crystal; symmetry; system; measured; theory; remark; result
NaCdSbS3; #15; -; -; r2SCAN; -; compression modulus 23 GPa
Ti2AlSi3; #38; -; -; r²SCAN, from the optical spectrum; -; free-carrier plasma frequency ωp 3.38 eV
Bi4Ga2S9; #165; (01-14) face; -; r²SCAN+rVV10; -; specific surface energy 0.3 J/m^2
CsLiZnS2; #119; -; -; HSE06; -; net spin moment 0.0 Bohr magnetons per atom
Fe2AlO2(BO3); #55; -; -; Boltzmann equation in the hybrid HSE06; without scattering by spins; "lattice thermal conductivity anisotropy ratio κ_max/κ_min at room temperature (BTE, HSE06) 2.32; HSE06 Boltzmann-transport lattice thermal conductivity κl along the poorest-conducting direction at room temperature 4.88 W/m-K; average lattice thermal conductivity at room temperature (HSE06) 7.07 W/m-K"
Na2Y2B2TeO10; #14; (100) face; -; r²SCAN+rVV10; -; specific surface energy 1.0 J/m^2
SrSn3S4; #221; -; -; r²SCAN+rVV10; -; net spin moment 0.0 Bohr magnetons per atom
Ba2Pd3; #64; -; -; r2SCAN; -; "density ρ 7.74 g/cc; formation energy with respect to competing phases -2 meV per atom; E_coh 3.90 eV/atom; DOS at the Fermi level 0.22 per eV per atom"
BaBiZnF7; P21/c; -; -; r2SCAN; -; ion-clamped dielectric constant (r²SCAN) 2.73
HfTaPt6; #194; -; -; PBEsol; -; "density ρ 20.35 g/cc; formation energy with respect to competing phases 25 meV per atom; DOS at the Fermi level 0.39 per eV per atom"
ZnIn2SnO6; #146; (10-14) face; -; r²SCAN+rVV10; -; specific surface energy 1.5 J/m^2
CaY2Te4; #10; -; -; r2SCAN; -; maximum directional lattice thermal conductivity at room temperature from the Boltzmann transport equation with r2SCAN 4.20 W/m-K
Ag6VF12; #148; (21-31) face; -; r2SCAN; -; specific surface energy 0.3 J/m^2
MnVO4; Cmcm; temperature: 300; -; Boltzmann equation in r²SCAN+U; without scattering by spins; "directionally averaged κL at room temperature (BTE, r2SCAN+U) 6.44 W/m-K; lattice thermal conductivity κl along the lowest-conductivity direction, calculated with r²SCAN+U at room temperature 5.18 W/m-K; ratio of κph along the most conductive direction to that along the least conductive (300 K, Boltzmann equation, r²SCAN+U) 1.37"
Mg(N3)2; Fddd; -; -; HSE06; -; calculated energy gap 5.7 eV
wurtz-kesterite Li2ZnSnSe4; -; -; density 4.362 g/cm³ (monoclinic, calculated from X-ray cell); r²SCAN+rVV10; -; "density ρ 4.37 g/cc; formation energy with respect to competing phases -15 meV per atom; E_coh 3.33 eV/atom"
HfZr2N; #36; -; -; the Boltzmann equation for a metal (on r²SCAN's electron-phonon coupling, with PBEsol's spin-orbit correction); -; "r2SCAN electron mean free path at room temperature, including any spin-orbit correction 3.9 nm; ρph(300 K) 64.90 μΩ-cm; r2SCAN resistivity of a square wire of width 8 nm at room temperature, including any spin-orbit correction 49.6 μΩ-cm; electron Drude lifetime τD at room temperature from r2SCAN, with spin–orbit correction if any 12.4 fs; ρ_max/ρ_min over directions (r2SCAN, SOC-corrected where applicable) 3.72; lowest principal value of ρe-ph at room temperature from r2SCAN with any correction for spin-orbit interaction 39.10 μΩ-cm"
SbS2; #12; -; -; strained cells' levels (r²SCAN, without spin-orbit coupling); -; conduction-band deformation potential 3.2 eV
HfCoGa5; #123; (112) face, spin polarization neglected; -; r2SCAN; -; WF 4.6 eV
GdB2C2; #127; -; -; r2SCAN; -; "density ρ 6.44 g/cc; formation energy with respect to competing phases -69 meV per atom; E_coh 6.84 eV/atom; DOS at the Fermi level 0.17 per eV per atom"
Au2Ga2Te3Se; #5; -; -; HSEsol; -; calculated energy gap 0.2 eV
sulvanite Cu3NbSe4; #215; -; -; r²SCAN+rVV10; -; ΔEf -0.6 eV/atom
Gd2S3-type Sc2O3; #62; -; Sc2O3 (Ia-3): bulk modulus 154 GPa; r2SCAN; -; compression modulus 180 GPa
12R-Ba4CeMn3O12; -; -; -; r²SCAN+U; -; "shear modulus G 43 GPa; elastic modulus (E) 116 GPa"